When one Ar atom in glassy CaMgSi<sub>2</sub>O<sub>6</sub> (at one cell's bottleneck, in a ring of 2 Mg, 4 Si and 6 O atoms, centred 1.27 Å from the nearest atom of the undisturbed glass, closest contact Ar to O 2.69 Å) is calculated with r2SCAN+rVV10 (remark: a learned potential made the glass; bonds of the glass change; the top is approximate, as no saddle converged), the length of the hop over the barrier is 4.6 Å, the largest net move of an atom of the glass in the hop over the barrier is 0.8 Å, the barrier of that single hop from its shallower side (at coarser settings) is 1.01 eV and the barrier of that single hop from its deeper side (at coarser settings) is 1.92 eV.